Computed values

Formula	System	Theory	Result
first intermediate in the aqueous cleavage of the Ge-O bond of Ge(OH)F2-OGe(OH)3 (a cluster model of GeO2) by H2O2 (keeping its O-O bond)	3 further explicit waters, etchant at 1 mol/L, associative path; at this point: adduct	ωB97M-V/SMD//B3LYP-D4	Ge-O Wiberg bond order (bond to the leaving group) 0.74; intrinsic atomic orbital charge on the central Ge 1.84 e; intrinsic atomic orbital charge on the leaving O -0.94 e
the first transition state in the aqueous cleavage of the Ge-O bond of GeH(GeH3)2-OH (a cluster model of germanium) by HF	3 further explicit waters, etchant at 1 mol/L, associative path; at this point: Ge-F forms and 4 H transfers	ωB97M-V/SMD//B3LYP-D4	Ge-O Wiberg bond order (bond to the leaving group) 0.53; intrinsic atomic orbital charge on the central Ge 0.58 e; intrinsic atomic orbital charge on the leaving O -0.87 e; Ge-F Wiberg bond order (forming bond) 0.22
intermediate in the aqueous cleavage of the Ge-O bond of Ge(OH)2F-OSiH3 (a cluster model of SiGe's oxide) by OH⁻	3 further explicit waters, etchant at 1 mol/L, associative path; at this point: adduct	ωB97M-V/SMD//B3LYP-D4	Ge-O Wiberg bond order (bond to the leaving group) 0.56; intrinsic atomic orbital charge on the central Ge 1.75 e; intrinsic atomic orbital charge on the leaving O -1.00 e
1st intermediate of aq. Ge-O cleavage by HCl (GeCl3-OGeH3, cluster model for GeO2)	3 further explicit waters, etchant at 1 mol/L, its parts already together, associative path; at this point: adduct	ωB97M-V/SMD//B3LYP-D4	Ge-O Wiberg bond order (bond to the leaving group) 0.72; intrinsic atomic orbital charge on the central Ge 1.15 e; intrinsic atomic orbital charge on the leaving O -0.88 e
first intermediate in the aqueous cleavage of the Ge-O bond of Ge(OH)2F-OSiH3 (a cluster model of SiGe's oxide) by acid hydrolysis with H3O⁺	3 further explicit waters, etchant at 1 mol/L, associative path; at this point: adduct	ωB97M-V/SMD//B3LYP-D4	Ge-O Wiberg bond order (bond to the leaving group) 0.73; intrinsic atomic orbital charge on the central Ge 1.80 e; intrinsic atomic orbital charge on the leaving O -0.98 e
the first transition state in the aqueous cleavage of the Ge-O bond of GeCl3-OGeH3 (a cluster model of GeO2) by F⁻	3 further explicit waters, etchant at 1 mol/L, associative path; at this point: Ge-F forms	ωB97M-V/SMD//B3LYP-D4	Ge-O Wiberg bond order (bond to the leaving group) 0.85; intrinsic atomic orbital charge on the central Ge 1.25 e; intrinsic atomic orbital charge on the leaving O -0.91 e; Ge-F Wiberg bond order (forming bond) 0.04
the fifth transition state in the aqueous cleavage of the Ge-O bond of Ge(OH)2F-OGe(OH)3 (a cluster model of GeO2) by HF	3 further explicit waters, etchant at 1 mol/L, associative path; at this point: H transfer	ωB97M-V/SMD//B3LYP-D4	Ge-O Wiberg bond order (bond to the leaving group) 0.49; intrinsic atomic orbital charge on the central Ge 1.77 e; intrinsic atomic orbital charge on the leaving O -0.84 e
the third intermediate in the aqueous cleavage of the Ge-O bond of Ge(OH)F2-OGe(OH)3 (a cluster model of GeO2) by acid hydrolysis with H3O⁺	3 further explicit waters, etchant at 1 mol/L, associative path; at this point: adduct	ωB97M-V/SMD//B3LYP-D4	Ge-O Wiberg bond order (bond to the leaving group) 0.45; intrinsic atomic orbital charge on the central Ge 1.81 e; intrinsic atomic orbital charge on the leaving O -0.80 e
third transition state for cleavage of the Ge–O bond in the GeO2 cluster model GeCl3-OGeH3 by HF2⁻ in aqueous solution	3 further explicit waters, etchant at 1 mol/L, associative path; at this point: 2 H transfers	ωB97M-V/SMD//B3LYP-D4	Ge-O Wiberg bond order (bond to the leaving group) 0.54; intrinsic atomic orbital charge on the central Ge 1.33 e; intrinsic atomic orbital charge on the leaving O -0.83 e
second transition state (TS2) on the pathway in which HF2⁻ attacks Ge(OH)3-OGeH3 (a cluster representing GeO2) in water and breaks its Ge–O bond	3 further explicit waters, etchant at 1 mol/L, associative path; at this point: H transfer	ωB97M-V/SMD//B3LYP-D4	Ge-O Wiberg bond order (bond to the leaving group) 0.51; intrinsic atomic orbital charge on the central Ge 1.75 e; intrinsic atomic orbital charge on the leaving O -0.86 e
the second transition state in the aqueous cleavage of the Ge-O bond of Ge(GeH3)3-OH (a cluster model of germanium) by HF2⁻	3 further explicit waters, etchant at 1 mol/L, associative path; at this point: H transfer	ωB97M-V/SMD//B3LYP-D4	Ge-O Wiberg bond order (bond to the leaving group) 0.31; intrinsic atomic orbital charge on the central Ge 0.46 e; intrinsic atomic orbital charge on the leaving O -0.76 e
first saddle point along the Ge–O bond-breaking path for GeCl3-OGeH3 (GeO2 cluster model) + HF + H3O⁺ in water	3 further explicit waters, etchant at 1 mol/L, its parts already together, associative path; at this point: Ge-F forms and H transfer	ωB97M-V/SMD//B3LYP-D4	Ge-O Wiberg bond order (bond to the leaving group) 0.78; intrinsic atomic orbital charge on the central Ge 1.25 e; intrinsic atomic orbital charge on the leaving O -0.88 e; Ge-F Wiberg bond order (forming bond) 0.15
second intermediate in the aqueous cleavage of the Ge-O bond of GeF3-OSiH3 (a cluster model of SiGe's oxide) by F⁻	3 further explicit waters, etchant at 1 mol/L, associative path; at this point: adduct	ωB97M-V/SMD//B3LYP-D4	Ge-O Wiberg bond order (bond to the leaving group) 0.58; intrinsic atomic orbital charge on the central Ge 1.84 e; intrinsic atomic orbital charge on the leaving O -0.98 e
aqueous Ge(GeH3)3-OGeH3	before any attack on the bond shown by the dash	ωB97M-V/SMD//B3LYP-D4	Ge-O Wiberg bond order (bond to the leaving group) 0.74; intrinsic atomic orbital charge on the central Ge 0.45 e; intrinsic atomic orbital charge on the leaving O -0.94 e; HOMO energy -8.904 eV; LUMO energy (may be a diffuse state) 1.010 eV
third intermediate in the aqueous cleavage of the Ge-O bond of Ge(OH)3-OSiH3 (a cluster model of SiGe's oxide) by water	3 further explicit waters, in pure water, associative path; at this point: adduct	ωB97M-V/SMD//B3LYP-D4	Ge-O Wiberg bond order (bond to the leaving group) 0.36; intrinsic atomic orbital charge on the central Ge 1.74 e; intrinsic atomic orbital charge on the leaving O -0.84 e
second transition state in the aqueous cleavage of the Ge-O bond of GeH(GeH3)2-OH (a cluster model of germanium) by H2O2 (keeping its O-O bond)	3 further explicit waters, etchant at 1 mol/L, associative path; at this point: Ge-O breaks and 2 H transfers	ωB97M-V/SMD//B3LYP-D4	Ge-O Wiberg bond order (bond to the leaving group) 0.46; intrinsic atomic orbital charge on the central Ge 0.57 e; intrinsic atomic orbital charge on the leaving O -0.89 e
the third transition state in the aqueous cleavage of the Ge-O bond of Ge(OH)3-OGe(OH)3 (a cluster model of GeO2) by two HF	3 further explicit waters, etchant at 1 mol/L, its parts already together, associative path; at this point: Ge-O breaks	ωB97M-V/SMD//B3LYP-D4	Ge-O Wiberg bond order (bond to the leaving group) 0.12; intrinsic atomic orbital charge on the central Ge 1.82 e; intrinsic atomic orbital charge on the leaving O -0.85 e
third intermediate in the aqueous cleavage of the Ge-O bond of GeCl3-OGeH3 (a cluster model of GeO2) by OH⁻	3 further explicit waters, etchant at 1 mol/L, associative path; at this point: adduct	ωB97M-V/SMD//B3LYP-D4	Ge-O Wiberg bond order (bond to the leaving group) 0.39; intrinsic atomic orbital charge on the central Ge 1.33 e; intrinsic atomic orbital charge on the leaving O -0.78 e
fifth transition state in the aqueous cleavage of the Ge-O bond of GeF3-OSiH3 (a cluster model of SiGe's oxide) by HF	3 further explicit waters, etchant at 1 mol/L, associative path; at this point: Ge-O breaks	ωB97M-V/SMD//B3LYP-D4	Ge-O Wiberg bond order (bond to the leaving group) 0.05; intrinsic atomic orbital charge on the central Ge 1.90 e; intrinsic atomic orbital charge on the leaving O -0.86 e
first intermediate in the cleavage of the Ge–O bond of the GeO2 cluster model GeCl2(OH)-OGeH3 by OH⁻ in water	3 further explicit waters, etchant at 1 mol/L, associative path; at this point: adduct	ωB97M-V/SMD//B3LYP-D4	Ge-O Wiberg bond order (bond to the leaving group) 0.74; intrinsic atomic orbital charge on the central Ge 1.50 e; intrinsic atomic orbital charge on the leaving O -0.92 e
first saddle point along the Ge–O bond-breaking path for Ge(OGeH3)(OH)2-OGeH3 (GeO2 cluster model) + H2O in the aqueous phase	3 further explicit waters, in pure water, associative path; at this point: Ge-O forms	ωB97M-V/SMD//B3LYP-D4	Ge-O Wiberg bond order (bond to the leaving group) 0.73; intrinsic atomic orbital charge on the central Ge 1.73 e; intrinsic atomic orbital charge on the leaving O -0.95 e; Ge-O Wiberg bond order (forming bond) 0.17
1st intermediate of aq. Ge-O cleavage by HBr (Ge(OH)3-OGe(OH)3, cluster model for GeO2)	3 further explicit waters, etchant at 1 mol/L, its parts already together, associative path; at this point: adduct	ωB97M-V/SMD//B3LYP-D4	Ge-O Wiberg bond order (bond to the leaving group) 0.61; intrinsic atomic orbital charge on the central Ge 1.63 e; intrinsic atomic orbital charge on the leaving O -0.93 e; Ge-Br Wiberg bond order (new bond) 0.42
first transition state in the aqueous cleavage of the Ge-O bond of Ge(OH)3-OSiH3 (a cluster model of SiGe's oxide) by Cl⁻	3 further explicit waters, etchant at 1 mol/L, associative path; at this point: Ge-Cl forms	ωB97M-V/SMD//B3LYP-D4	Ge-O Wiberg bond order (bond to the leaving group) 0.63; intrinsic atomic orbital charge on the central Ge 1.68 e; intrinsic atomic orbital charge on the leaving O -0.98 e; Ge-Cl Wiberg bond order (forming bond) 0.28
the first intermediate in the aqueous cleavage of the Ge-O bond of GeCl2(OH)-OGeH3 (a cluster model of GeO2) by H2O2 (keeping its O-O bond)	3 further explicit waters, etchant at 1 mol/L, associative path; at this point: adduct	ωB97M-V/SMD//B3LYP-D4	Ge-O Wiberg bond order (bond to the leaving group) 0.72; intrinsic atomic orbital charge on the central Ge 1.43 e; intrinsic atomic orbital charge on the leaving O -0.90 e